Simulation summary

With r2SCAN, we obtain for the InO₄V (100) surface (space group I4₁/amd) an ionization energy of 8.1 eV. With r2SCAN, we obtain for CuSiTa (space group Pnma) a shear modulus of elasticity of 108 GPa and an elastic modulus (E) of 276 GPa. Calculations on CGeZr₃ (space group Cmcm) with r2SCAN yield a shear modulus of elasticity of 95 GPa and an elastic modulus (E) of 236 GPa. With HSE06, we obtain for Lu₆O₁₂W (space group R3̄) a ΔE_f of -3.4 eV per atom.